Calculated properties

At the r2SCAN+rVV10 level, Ga(010) on Si-ended Ti3SiC2(0001) (312 MAX structure) shows an interfacial work of separation of 2.23 J/m^2, a work of adhesion (limited to the metal's work of cohesion) of 2.23 J/m^2, a contact angle (CA) of 47 ° and an interfacial spacing d of 2.23 Å. At the r2SCAN+rVV10 level, Tl(0001) on HfN(001) (rock salt structure) shows an interfacial work of separation of 1.35 J/m^2, a work of adhesion (limited to the metal's work of cohesion) of 0.94 J/m^2, a contact angle (CA) of 0 ° and an interfacial spacing d of 2.91 Å. According to r2SCAN+rVV10, Fm-3m MgO(100) on R-3m CuGaO2(01-12) has an interfacial work of separation of 1.59 J/m^2, a d_min (film–substrate) of 1.98 Å and an interfacial dipole shift of -1.71 eV. At the r2SCAN+rVV10 level, Pt(001) in contact with Y₂SiO₅(001) (remark: this method failed a lab check: a work of adhesion's change between two substrates) shows an interfacial work of separation of 1.21 J/m^2, a work of adhesion (limited to the metal's work of cohesion) of 1.21 J/m^2 and a contact angle (CA) of 121 °. According to r2SCAN+rVV10, orthorhombic LaRh(010) grown on orthorhombic InS(100) (remark: this method failed a lab check: work of separation) has an interfacial work of separation of 1.95 J/m^2. According to r2SCAN+rVV10, Pnma Co2Si(101) on P21/m ZrSe3(001) (remark: this method failed a lab check: work of separation) has an interfacial work of separation of 1.65 J/m^2. According to r2SCAN+rVV10, Pm-3m PrHg(110) on R-3m Sb(0001) has an interfacial work of separation of 1.16 J/m^2, a d_min (film–substrate) of 2.86 Å and a Φ(PrHg) − Φ(Sb) of -0.87 eV. According to r2SCAN+rVV10, antiperovskite K₃OI(110) grown on rhombohedral RbIO₃(112̄0) has an interfacial work of separation of 0.26 J/m^2, a d_min (film–substrate) of 2.67 Å and an interfacial dipole shift of -1.58 eV. According to r2SCAN+rVV10, cubic La(111) grown on hexagonal Co(0001) has an interfacial work of separation of 3.15 J/m^2, a d_min (film–substrate) of 2.67 Å and a Φ(La) − Φ(Co) of -1.72 eV. According to r2SCAN+rVV10, Sn(100) on Y2SiO5(001) (X2 oxyorthosilicate structure) (remark: this method failed a lab check: a work of adhesion's change between two substrates) has an interfacial work of separation of 0.65 J/m^2, a work of adhesion (limited to the metal's work of cohesion) of 0.65 J/m^2 and a contact angle (CA) of 85 °. According to r2SCAN+rVV10, Mo(110) on ScB2(10−11) (aluminium diboride structure) has an interfacial work of separation of 3.93 J/m^2, a work of adhesion (limited to the metal's work of cohesion) of 3.93 J/m^2, a contact angle (CA) of 81 ° and an interfacial spacing d of 1.82 Å. At the r2SCAN+rVV10 level, monoclinic TaON(100) grown on Ruddlesden-Popper Ba₂ZrS₄(001) shows an interfacial work of separation of 1.06 J/m^2, a d_min (film–substrate) of 2.56 Å and an interfacial dipole shift of 1.41 eV. According to r2SCAN+rVV10, Fm-3m TiC(100) on P-4m2 HgCdTe2(001) [zincblende (100)] (remark: this method failed a lab check: work of separation) has an interfacial work of separation of 0.44 J/m^2. At the r2SCAN+rVV10 level, cubic InAs(110) grown on cubic K₂Se(110) shows an interfacial work of separation of 0.56 J/m^2, a d_min (film–substrate) of 2.68 Å and an interfacial dipole shift of 1.95 eV. At the r2SCAN+rVV10 level, TaN(101̄0) (P6̄m2) grown on hexagonal CuAlO₂(101̄0) (remark: this method failed a lab check: work of separation) shows an interfacial work of separation of 1.18 J/m^2. At the r2SCAN+rVV10 level, hexagonal MoS₂(0001) grown on orthorhombic PbBr₂(001) shows an interfacial work of separation of 0.26 J/m^2, a d_min (film–substrate) of 3.33 Å and an interfacial dipole shift of 0.05 eV.